Computed values

When Ni<sub>Mg</sub><sup>0</sup> in MgNiSi (P4/nmm) (supercell size: 48 atoms, reference: pure elements) is calculated with MACE-MPA-0 (machine-learned potential), the defect formation energy is 0.48 eV. When Ba substituting for Y in YScO3 (Imma) (12.5% Ba) is calculated with r2SCAN meta-GGA, the net spin moment of the cell is 1 μB and the largest spin moment on one atom is 0.651 μB. When Sb substituting for Mo in scheelite-type SrMoO4 (I41/a) (1 in 4) is calculated with r2SCAN meta-GGA, the net spin moment of the cell is 1 μB and the largest spin moment on one atom is 0.169 μB. When PdNi<sub>5</sub> (P-3m1) is calculated with r2SCAN meta-GGA, the density of states within about 0.4 eV of the Fermi level is 1.189 states/eV per atom, the spin polarisation near the Fermi level is -73.97 % and the largest spin moment on one atom is 0.795 μB. When an ultrathin sheet of PtSe4V is calculated with r2SCAN meta-GGA (remark: doubtful), the ionization potential is 5.43 eV. When Vac<sub>Ta</sub><sup>0</sup> in Ta<sub>2</sub>NbIr (P4<sub>2</sub>/mmc) (32-site supercell) is calculated with r2SCAN+SOC, the density of states within about 0.4 eV of the Fermi level is 0.610 states/eV per atom. When Zr2AlSi2 (C2/c) is calculated with r2SCAN meta-GGA, the energy of formation is -0.78 eV per atom. We ran DFT (PBEsol) on a LiZrRhSn(110) slab (F-43m) (film thickness 6.8 Å) and found that its surface energy is 1.75 J/m².